| Formula | Case | Method | Remark | Result |
|---|---|---|---|---|
| transition state of the gas-phase abstraction Ti(N(CH3)2)3Cp + CH3 → Ti(CH3NCH2)(N(CH3)2)2Cp + CH4 | S = 1/2 pathway | ωB97X-D3(BJ) | - | C-H distance (breaking bond) 1.25 Å; C-H Mayer bond order (breaking bond) 0.64; C-H distance (forming bond) 1.51 Å; C-H Mayer bond order (forming bond) 0.39 |
| post-reaction complex of the abstraction Al(C$_2$H$_5$)$_3$ + O → Al(C$_2$H$_4$)(C$_2$H$_5$)$_2$ + OH in the gas phase | S = 1 | ωB97X-D3(BJ) | - | C-H distance (bond that the reaction breaks) 3.98 Å; C-H Mayer bond order (bond that the reaction breaks) 0.00; O-H distance (bond that the reaction forms) 0.96 Å; O-H Mayer bond order (bond that the reaction forms) 0.94 |
| the gas-phase abstraction Rh(EtCp)(CO)2 + Cl → Rh(cyclo[C(CH2CH2)CHCHCHCH])(CO)2 + HCl | - | ωB97X-D3(BJ) | - | C-H distance (reacting bond in the first reactant) 1.10 Å; C-H Mayer bond order (reacting bond in the first reactant) 0.97; Hirshfeld charge on the Rh in the first reactant 0.21 e; Hirshfeld charge on the C at the reaction site in the first reactant -0.12 e |
| Ta(CH$_3$)$_3$Cl$_2$ + H → Ta(CH$_2$)(CH$_3$)$_2$Cl$_2$ + H$_2$ abstraction transition state in the gas phase | S = 1/2 pathway | ωB97X-D3(BJ) | - | C-H distance (breaking bond) 1.33 Å; C-H Mayer bond order (breaking bond) 0.50; H-H distance (forming bond) 0.97 Å; H-H Mayer bond order (forming bond) 0.46 |
| transition state of the gas-phase abstraction Rh(MeCp)(chd) + F → Rh(cyclo[CH2CHCHCHCHCH])(MeCp) + HF | doublet path; chd: 1,3-cyclohexadiene | ωB97X-D3(BJ) | - | C-H distance (breaking bond) 1.42 Å; C-H Mayer bond order (breaking bond) 0.44; F-H distance (forming bond) 1.14 Å; F-H Mayer bond order (forming bond) 0.48 |
| transition structure for forming Ti(CH$_2$)Cl$_3$ and H$_2$O from Ti(CH$_3$)Cl$_3$ and OH by gas-phase abstraction | S = 1/2 pathway | ωB97X-D3(BJ) | - | C-H distance (breaking bond) 1.21 Å; C-H Mayer bond order (breaking bond) 0.64; O-H distance (forming bond) 1.33 Å; O-H Mayer bond order (forming bond) 0.35 |
| pre-reactive complex of the abstraction Al(CH$_3$)$_2$Cl + F → Al(CH$_2$)(CH$_3$)Cl + HF in the gas phase | spin multiplicity 2 | ωB97X-D3(BJ) | - | C-H distance (bond that the reaction breaks) 1.09 Å; C-H Mayer bond order (bond that the reaction breaks) 0.94; F-H distance (bond that the reaction forms) 2.92 Å; F-H Mayer bond order (bond that the reaction forms) 0.00 |
| gas-phase H-atom attack on Cu(dmap)2 that leaves Cu(CH$_3$N(CH$_3$)CH$_2$C(CH$_3$)O)(dmap) and releases H$_2$ | dmap: 1-dimethylamino-2-propoxide | ωB97X-D3(BJ) | - | C-H distance (reacting bond in the first reactant) 1.12 Å; C-H Mayer bond order (reacting bond in the first reactant) 0.91; Hirshfeld charge on the Cu in the first reactant 0.57 e; Hirshfeld charge on the C at the reaction site in the first reactant -0.01 e |
| IrH(CO)$_3$ + CH$_4$ → IrH$_2$(CH$_3$)(CO)$_3$ (gas phase, oxidative addition) | - | ωB97X-D3(BJ) | - | C-H distance (broken bond, in the product) 2.55 Å; C-H Mayer bond order (broken bond, in the product) 0.05; Ir-C distance (new bond in the product) 2.15 Å; Ir-C Mayer bond order (new bond in the product) 0.80; Ir-H distance (new bond in the product) 1.61 Å; Ir-H Mayer bond order (new bond in the product) 0.80 |
| transition state of the gas-phase abstraction Ni(tmeda)Cl2 + Cl → Ni(CH3N(CH3)CH2CHN(CH3)CH3)Cl2 + HCl | doublet path; tmeda: tetramethylethylenediamine | ωB97X-D3(BJ) | spin-contaminated | C-H distance (breaking bond) 1.37 Å; C-H Mayer bond order (breaking bond) 0.42; Cl-H distance (forming bond) 1.49 Å; Cl-H Mayer bond order (forming bond) 0.61 |
| transition structure for forming Nb(CH$_3$O)$_4$(HCHO) and H$_2$O from Nb(CH$_3$O)$_5$ and OH by gas-phase abstraction | S = 1/2 pathway | ωB97X-D3(BJ) | - | C-H distance (breaking bond) 1.22 Å; C-H Mayer bond order (breaking bond) 0.68; O-H distance (forming bond) 1.56 Å; O-H Mayer bond order (forming bond) 0.20 |
| reactant complex of the gas-phase abstraction Ru(cymene)(chd) + OH → Ru(cyclo[CH2CHCHCHCHCH])(cymene) + H2O | doublet; chd: 1,3-cyclohexadiene, cymene: p-cymene | ωB97X-D3(BJ) | - | C-H distance (bond that the reaction breaks) 1.10 Å; C-H Mayer bond order (bond that the reaction breaks) 0.92; O-H distance (bond that the reaction forms) 2.51 Å; O-H Mayer bond order (bond that the reaction forms) 0.02 |
| transition structure for forming B(CH$_2$)(CH$_3$)$_2$ and CHF$_3$ from B(CH$_3$)$_3$ and CF$_3$ by gas-phase abstraction | S = 1/2 pathway | ωB97X-D3(BJ) | - | C-H distance (breaking bond) 1.28 Å; C-H Mayer bond order (breaking bond) 0.61; C-H distance (forming bond) 1.44 Å; C-H Mayer bond order (forming bond) 0.39 |
| gas-phase abstraction by H from Zr(N(CH$_3$)$_2$)4, giving Zr(CH$_3$NCH$_2$)(N(CH$_3$)$_2$)3 + H$_2$ | - | ωB97X-D3(BJ) | - | C-H distance (reacting bond in the first reactant) 1.10 Å; C-H Mayer bond order (reacting bond in the first reactant) 0.95; Hirshfeld charge on the Zr in the first reactant 0.67 e; Hirshfeld charge on the C at the reaction site in the first reactant -0.07 e |
| transition state of the gas-phase abstraction Cu(P(CH3)3)Cp + CH3 → Cu(P(CH2)(CH3)2)Cp + CH4 | S = 1/2 pathway | ωB97X-D3(BJ) | - | C-H distance (breaking bond) 1.33 Å; C-H Mayer bond order (breaking bond) 0.50; C-H distance (forming bond) 1.35 Å; C-H Mayer bond order (forming bond) 0.54 |
| gas-phase abstraction Rh(EtCp)(CO)2 + CH$_3$ → Rh(cyclo[C(CHCH$_3$)CHCHCHCH])(CO)$_2$ + CH$_4$ | - | ωB97X-D3(BJ) | - | C-H distance (reacting bond in the first reactant) 1.10 Å; C-H Mayer bond order (reacting bond in the first reactant) 0.94; Hirshfeld charge on the Rh in the first reactant 0.21 e; Hirshfeld charge on the C at the reaction site in the first reactant -0.07 e |
| complex formed between Al(CH$_3$)$_2$Cl and CF$_3$ prior to the gas-phase abstraction yielding Al(CH$_2$)(CH$_3$)Cl and CHF$_3$ | spin multiplicity 2 | ωB97X-D3(BJ) | - | C-H distance (bond that the reaction breaks) 1.10 Å; C-H Mayer bond order (bond that the reaction breaks) 0.93; C-H distance (bond that the reaction forms) 3.32 Å; C-H Mayer bond order (bond that the reaction forms) 0.00 |
| the gas-phase abstraction Ti(CH3)Cl3 + H → Ti(CH2)Cl3 + H2 | - | ωB97X-D3(BJ) | - | C-H distance (reacting bond in the first reactant) 1.10 Å; C-H Mayer bond order (reacting bond in the first reactant) 0.91; Hirshfeld charge on the Ti in the first reactant 0.45 e; Hirshfeld charge on the C in the first reactant -0.24 e |
| reactant complex of the gas-phase abstraction Co(tmeda)Cl2 + CH3 → Co(CH3N(CH2)CH2CH2N(CH3)CH3)Cl2 + CH4 | triplet; tmeda: tetramethylethylenediamine | ωB97X-D3(BJ) | spin-contaminated | C-H distance (bond that the reaction breaks) 1.10 Å; C-H Mayer bond order (bond that the reaction breaks) 0.95; C-H distance (bond that the reaction forms) 2.90 Å; C-H Mayer bond order (bond that the reaction forms) 0.00 |
| reactant complex of the gas-phase abstraction Ru(PhEt)(chd) + F → Ru(cyclo[C(CH2CH2)CHCHCHCHCH])(chd) + HF | doublet; PhEt: ethylbenzene, chd: 1,3-cyclohexadiene | ωB97X-D3(BJ) | - | C-H distance (bond that the reaction breaks) 1.10 Å; C-H Mayer bond order (bond that the reaction breaks) 0.96; F-H distance (bond that the reaction forms) 2.58 Å; F-H Mayer bond order (bond that the reaction forms) 0.00 |
| reactant complex of the gas-phase abstraction Rh(EtCp)(cod) + OH → Rh(cyclo[CH2CH2CHCHCH2CHCHCH])(EtCp) + H2O | doublet; cod: 1,5-cyclooctadiene | ωB97X-D3(BJ) | - | C-H distance (bond that the reaction breaks) 1.10 Å; C-H Mayer bond order (bond that the reaction breaks) 0.91; O-H distance (bond that the reaction forms) 2.48 Å; O-H Mayer bond order (bond that the reaction forms) 0.03 |
| transition state of the gas-phase abstraction Rh(MeCp)(chd) + NH2 → Rh(cyclo[CH2CHCHCHCHCH])(MeCp) + NH3 | doublet path; chd: 1,3-cyclohexadiene | ωB97X-D3(BJ) | - | C-H distance (breaking bond) 1.32 Å; C-H Mayer bond order (breaking bond) 0.58; N-H distance (forming bond) 1.40 Å; N-H Mayer bond order (forming bond) 0.37 |
| the product complex of the gas-phase abstraction Al(N(CH3)2)3 + NH2 → Al(CH3NCH2)(N(CH3)2)2 + NH3 | doublet | ωB97X-D3(BJ) | - | C-H distance (bond that the reaction breaks) 2.39 Å; C-H Mayer bond order (bond that the reaction breaks) 0.11; N-H distance (bond that the reaction forms) 1.02 Å; N-H Mayer bond order (bond that the reaction forms) 0.91 |
| the product complex of the gas-phase abstraction MoH2(EtCp)2 + OH → MoH2(cyclo[C(CHCH3)CHCHCHCH])(EtCp) + H2O | doublet | ωB97X-D3(BJ) | - | C-H distance (bond that the reaction breaks) 2.90 Å; C-H Mayer bond order (bond that the reaction breaks) 0.00; O-H distance (bond that the reaction forms) 0.98 Å; O-H Mayer bond order (bond that the reaction forms) 0.97 |
| transition structure for forming Sn(CH$_2$)(CH$_3$)$_3$ and CHF$_3$ from Sn(CH$_3$)$_4$ and CF$_3$ by gas-phase abstraction | S = 1/2 pathway | ωB97X-D3(BJ) | - | C-H distance (breaking bond) 1.30 Å; C-H Mayer bond order (breaking bond) 0.59; C-H distance (forming bond) 1.39 Å; C-H Mayer bond order (forming bond) 0.46 |
| complex formed between Zn(C$_2$H$_5$)$_2$ and NH$_2$ prior to the gas-phase abstraction yielding Zn(C$_2$H$_4$)(C$_2$H$_5$) and NH$_3$ | spin multiplicity 2 | ωB97X-D3(BJ) | - | C-H distance (bond that the reaction breaks) 1.10 Å; C-H Mayer bond order (bond that the reaction breaks) 0.96; N-H distance (bond that the reaction forms) 2.96 Å; N-H Mayer bond order (bond that the reaction forms) 0.00 |
| pre-reactive complex of the abstraction SiH$_3$N(CH$_3$)$_2$ + Br → SiH$_3$N(CH$_2$)(CH$_3$) + HBr in the gas phase | spin multiplicity 2 | ωB97X-D3(BJ) | - | C-H distance (bond that the reaction breaks) 1.10 Å; C-H Mayer bond order (bond that the reaction breaks) 0.95; Br-H distance (bond that the reaction forms) 3.19 Å; Br-H Mayer bond order (bond that the reaction forms) 0.00 |
| gas-phase abstraction MoH2(EtCp)2 + CH3 → MoH2(cyclo[C(CHCH3)CHCHCHCH])(EtCp) + CH4 | - | ωB97X-D3(BJ) | - | C-H distance (reacting bond in the first reactant) 1.10 Å; C-H Mayer bond order (reacting bond in the first reactant) 0.94; Hirshfeld charge on the Mo in the first reactant 0.35 e; Hirshfeld charge on the C at the reaction site in the first reactant -0.07 e |
| gas-phase abstraction by H from Sc(N(CH$_3$)$_2$)3, giving Sc(CH$_3$NCH$_2$)(N(CH$_3$)$_2$)2 + H$_2$ | - | ωB97X-D3(BJ) | - | C-H distance (reacting bond in the first reactant) 1.11 Å; C-H Mayer bond order (reacting bond in the first reactant) 0.95; Hirshfeld charge on the Sc in the first reactant 0.68 e; Hirshfeld charge on the C at the reaction site in the first reactant -0.07 e |
| Cu(dmap)2 + OH → Cu(CH$_3$N(CH$_2$)CH$_2$CH(CH$_3$)O)(dmap) + H$_2$O (gas-phase abstraction) | dmap: 1-dimethylamino-2-propoxide | ωB97X-D3(BJ) | - | C-H distance (reacting bond in the first reactant) 1.10 Å; C-H Mayer bond order (reacting bond in the first reactant) 0.96; Hirshfeld charge on the Cu in the first reactant 0.57 e; Hirshfeld charge on the C at the reaction site in the first reactant -0.07 e |